Computed values

Formula	Case	Functional	Remark	Initial-state C 1s BE shift vs. pristine bulk (one atom, 2.6 Å from defect center) [eV]	Initial-state C 1s BE shift vs. pristine bulk (one atom, 2.7 Å from defect center) [eV]	Initial-state C 1s BE shift vs. pristine bulk (one atom, 2.8 Å from defect center) [eV]	Initial-state C 1s BE shift vs. pristine bulk (one atom, 3.0 Å from defect center) [eV]	Initial-state C 1s BE shift vs. pristine bulk (one atom, 3.4 Å from defect center) [eV]	Initial-state C 1s BE shift vs. pristine bulk (one atom, 3.8 Å from defect center) [eV]
4H-silicon carbide	O substituting for C paired with S substituting for C, 4H phase, 0 charge state, occupying two C sites, one coordinated by 4 Si at 1.89 Å and the other by 4 Si at 1.88–1.90 Å	DFT (r2SCAN)	such values missed their lab check	-0.05	-0.17	0.37	0.17	-0.11	0.23